We ran r²SCAN+rVV10 on tetragonal (P4mm) BaTiO3(001) sandwiched between short-circuited Ir(001) electrodes (17 cation planes thick, ending in BaO, fcc Ir strained to fit the film, abrupt single-domain model, at the interface that the polarization points toward) (remark: not checked against measurements) and found that its distance from the film's outermost cations to the electrode's first plane is 3.23 Å, its buckling of the electrode's first plane is 0.04 Å, its Bader charge of the nearer half of the electrode is -1.88 e/nm², its mean Bader charge of the film's outermost O is -1.22 e and its greatest height of the film's O beyond its outermost cations is -0.21 Å.
We ran r²SCAN+rVV10 on a wurtzite-phase AlN(0001) layer between two nickel (111) contacts held at the same potential (8 cation planes thick, fcc Ni strained to fit the film, abrupt single-domain model, at the interface that the polarization points toward) (remark: not checked against measurements) and found that its distance from the film's outermost cations to the electrode's first plane is 2.30 Å, its buckling of the electrode's first plane is 0.14 Å, its Bader charge of the nearer half of the electrode is -6.09 e/nm², its mean magnetic moment in the electrode's first plane is 0.52 μB, its mean Bader charge of the film's outermost N is -2.37 e and its greatest height of the film's N beyond its outermost cations is -0.63 Å.
We ran r²SCAN+rVV10 on a short-circuited SrRuO3/PbTiO3/SrRuO3 (001) capacitor with a tetragonal P4mm film and SrO-terminated electrodes (17 cation planes thick, ending in TiO2, at -1% biaxial strain, cubic perovskite SrRuO3 strained to fit the film, abrupt single-domain model, at the interface that the polarization points away from) (remark: not checked against measurements) and found that its distance from the film's outermost cations to the electrode's first plane is 2.08 Å, its buckling of the electrode's first plane is 0.22 Å, its Bader charge of the nearer half of the electrode is 2.29 e/nm², its mean Bader charge of the film's outermost O is -1.28 e and its greatest height of the film's O beyond its outermost cations is 0.23 Å.
When a shorted capacitor of polar (Pca21) HfO2 (001) between RuAl(110) electrodes (8 cation planes thick, CsCl-type RuAl strained to fit the film, abrupt single-domain model, polarization counted from cubic fluorite, at the interface that the polarization points away from) is calculated with r²SCAN+rVV10 (remark: not checked against measurements), the distance from the film's outermost cations to the electrode's first plane is 2.75 Å, the buckling of the electrode's first plane is 0.40 Å, the Bader charge of the nearer half of the electrode is 4.39 e/nm², the mean Bader charge of the film's outermost O is -1.40 e and the greatest height of the film's O beyond its outermost cations is 1.74 Å.
We ran r²SCAN+rVV10 on a shorted capacitor of polar (Pca21) Hf0.5Zr0.5O2 (001) between W(110) electrodes (8 cation planes thick, ordered alloy, bcc W strained to fit the film, abrupt single-domain model, polarization counted from cubic fluorite, with W in place of all the outermost cations and 1 O added for each outermost cation at its top interface, polarized toward the top interface, at the interface that the polarization points away from) (remark: not checked against measurements) and found that its distance from the film's outermost cations to the electrode's first plane is 2.79 Å, its buckling of the electrode's first plane is 0.23 Å, its Bader charge of the nearer half of the electrode is 3.21 e/nm², its mean Bader charge of the film's outermost O is -1.26 e and its greatest height of the film's O beyond its outermost cations is 1.47 Å.
When tetragonal (P4mm) KNbO3(001) sandwiched between short-circuited Pd(001) electrodes (17 cation planes thick, ending in NbO2, fcc Pd strained to fit the film, abrupt single-domain model, at the interface that the polarization points toward) is calculated with r²SCAN+rVV10 (remark: not checked against measurements), the distance from the film's outermost cations to the electrode's first plane is 2.07 Å, the buckling of the electrode's first plane is 0.00 Å, the Bader charge of the nearer half of the electrode is -0.70 e/nm², the mean Bader charge of the film's outermost O is -1.16 e and the greatest height of the film's O beyond its outermost cations is -0.12 Å.
When a short-circuited capacitor of tetragonal P4mm KNbO3(001) with Ni-terminated NiAl(001) electrodes (17 cation planes thick, ending in NbO2, CsCl-type NiAl strained to fit the film, abrupt single-domain model, at the interface that the polarization points away from) is calculated with r²SCAN+rVV10 (remark: not checked against measurements), the distance from the film's outermost cations to the electrode's first plane is 2.01 Å, the buckling of the electrode's first plane is 0.00 Å, the Bader charge of the nearer half of the electrode is 0.96 e/nm², the mean Bader charge of the film's outermost O is -1.20 e and the greatest height of the film's O beyond its outermost cations is 0.09 Å.
We ran r²SCAN+rVV10 on the short-circuited TaN(111)/Pca2_1-Hf0.5Zr0.5O2(001)/TaN(111) heterostructure with each electrode terminated by its Ta plane (6 cation planes thick, ordered alloy, rock-salt TaN strained to fit the film, abrupt single-domain model, polarization counted from cubic fluorite, at the interface that the polarization points away from) (remark: not checked against measurements; an electrode reconstructed) and found that its distance from the film's outermost cations to the electrode's first plane is 2.84 Å, its buckling of the electrode's first plane is 0.09 Å, its Bader charge of the nearer half of the electrode is 5.08 e/nm², its mean Bader charge of the film's outermost O is -1.35 e and its greatest height of the film's O beyond its outermost cations is 1.57 Å.
When a shorted capacitor of wurtzite Al0.67Sc0.33N (0001) between Pt(111) electrodes (8 cation planes thick, ordered alloy with zigzag chains of the rarer cation, fcc Pt strained to fit the film, abrupt single-domain model, at the interface that the polarization points toward) is calculated with r²SCAN+rVV10 (remark: not checked against measurements), the distance from the film's outermost cations to the electrode's first plane is 2.41 Å, the buckling of the electrode's first plane is 0.07 Å, the Bader charge of the nearer half of the electrode is -5.29 e/nm², the mean Bader charge of the film's outermost N is -2.18 e and the greatest height of the film's N beyond its outermost cations is -0.46 Å.
We ran r²SCAN+rVV10 on (111)-oriented polar orthorhombic Hf0.5Zr0.5O2 (space group Pca2_1) between short-circuited (0001)-oriented ruthenium electrodes (6 cation planes thick, ordered alloy, hcp Ru strained to fit the film, abrupt single-domain model, polarization counted from cubic fluorite, with W in place of all the outermost cations and 1 O added for each outermost cation at its top interface, polarized away from the top interface, at the interface that the polarization points toward) (remark: not checked against measurements; the film became distorted at an interface) and found that its distance from the film's outermost cations to the electrode's first plane is 2.80 Å, its buckling of the electrode's first plane is 0.16 Å, its Bader charge of the nearer half of the electrode is -0.76 e/nm², its mean Bader charge of the film's outermost O is -1.27 e and its greatest height of the film's O beyond its outermost cations is 0.79 Å.
When tetragonal (P4mm) KNbO3(001) sandwiched between short-circuited Al(001) electrodes (16 cation planes thick, ending in NbO2 below and KO above, fcc Al strained to fit the film, abrupt single-domain model, polarized toward the top interface, at the interface that the polarization points away from) is calculated with r²SCAN+rVV10 (remark: not checked against measurements; an electrode reconstructed), the distance from the film's outermost cations to the electrode's first plane is 2.25 Å, the buckling of the electrode's first plane is 0.03 Å, the Bader charge of the nearer half of the electrode is 5.26 e/nm², the mean Bader charge of the film's outermost O is -1.42 e and the greatest height of the film's O beyond its outermost cations is 0.32 Å.
When (001)-oriented polar orthorhombic ZrO2 (space group Pca2_1) between short-circuited (110)-oriented tungsten electrodes (4 cation planes thick, bcc W strained to fit the film, abrupt single-domain model, polarization counted from cubic fluorite, at the interface that the polarization points toward) is calculated with r²SCAN+rVV10 (remark: not checked against measurements), the distance from the film's outermost cations to the electrode's first plane is 2.55 Å, the buckling of the electrode's first plane is 0.33 Å, the Bader charge of the nearer half of the electrode is -0.04 e/nm², the mean Bader charge of the film's outermost O is -1.26 e and the greatest height of the film's O beyond its outermost cations is 0.94 Å.
When a wurtzite-phase GaN(0001) layer between two palladium (111) contacts held at the same potential (8 cation planes thick, fcc Pd strained to fit the film, abrupt single-domain model, at the interface that the polarization points away from) is calculated with r²SCAN+rVV10 (remark: not checked against measurements), the distance from the film's outermost cations to the electrode's first plane is 2.62 Å, the buckling of the electrode's first plane is 0.22 Å, the Bader charge of the nearer half of the electrode is 1.95 e/nm², the mean Bader charge of the film's outermost N is -1.40 e and the greatest height of the film's N beyond its outermost cations is 0.59 Å.
We ran r²SCAN+rVV10 on a TiN(001)/P4mm-BaTiO3(001)/TiN(001) capacitor under short-circuit boundary conditions (16 cation planes thick, ending in TiO2 below and BaO above, rock-salt TiN strained to fit the film, abrupt single-domain model, polarized away from the top interface, at the interface that the polarization points away from) (remark: not checked against measurements; the electrode is strained by up to 6.1%) and found that its distance from the film's outermost cations to the electrode's first plane is 2.91 Å, its buckling of the electrode's first plane is 0.85 Å, its Bader charge of the nearer half of the electrode is 2.22 e/nm², its mean Bader charge of the film's outermost O is -1.29 e and its greatest height of the film's O beyond its outermost cations is 0.61 Å.
When a wurtzite-phase Al0.67Sc0.33N(0001) layer between two gold (111) contacts held at the same potential (8 cation planes thick, ordered alloy with zigzag chains of the rarer cation, fcc Au strained to fit the film, abrupt single-domain model, at the interface that the polarization points toward) is calculated with r²SCAN+rVV10 (remark: not checked against measurements; an electrode reconstructed), the distance from the film's outermost cations to the electrode's first plane is 2.54 Å, the buckling of the electrode's first plane is 0.17 Å, the Bader charge of the nearer half of the electrode is -4.65 e/nm², the mean Bader charge of the film's outermost N is -2.22 e and the greatest height of the film's N beyond its outermost cations is -0.48 Å.
When the short-circuited TiN(111)/Pca2_1-Hf0.5Zr0.5O2(001)/TiN(111) heterostructure with each electrode terminated by its Ti plane (4 cation planes thick, ordered alloy, rock-salt TiN strained to fit the film, abrupt single-domain model, polarization counted from cubic fluorite, polarity named as it started, at the interface that the polarization points away from) is calculated with r²SCAN+rVV10 (remark: not checked against measurements; the film didn't stay uniform, so its phase and any polarization are only the starting ones; the film reconstructed here), the distance from the film's outermost cations to the electrode's first plane is 2.74 Å, the buckling of the electrode's first plane is 0.19 Å, the Bader charge of the nearer half of the electrode is 5.99 e/nm², the mean Bader charge of the film's outermost O is -1.41 e and the greatest height of the film's O beyond its outermost cations is 1.65 Å.